Computed values

Task: estimate the HSE06 hybrid DFT result for a neutral vacant zinc site (7-fold site) in triclinic Ca3RhZn3 (P-1) (28 atoms per supercell, pure elements as reference) (remark: doubtful: it includes the strain energy of another functional's geometry).
Answer: formation energy 0.46 eV

Task: estimate the N12 result for a (110)-oriented surface of cubic V2MoMn (F-43m) (6.2 Å thick film).
Answer: work function 4.40 eV

Q: What does DFT (PBEsol) give for a (010) slab of Cu2SnS3 (dicopper tin trisulfide) (roughly 11 angstroms thick, using the ordered phase's crystallographic axes, outermost sulfur atoms replaced by selenium)?
A: The mean distance to the nearest neighbour is 2.273 Å, the height between the outermost atoms is 10.32 Å and the distance from a replaced site to the nearest atom of the rest of the film is 2.340 Å.

Q: What does r2SCAN meta-GGA give for Mo substituting for Nb (site 1 of 4) in Nb2AsP (P1) (1 in 12)?
A: The lattice constant a is 3.383 Å, the lattice constant b is 6.251 Å, the lattice constant c is 6.798 Å, the mean distance from the doped site to its 6 nearest neighbours is 2.551 Å and the change in volume per atom is -0.890 %.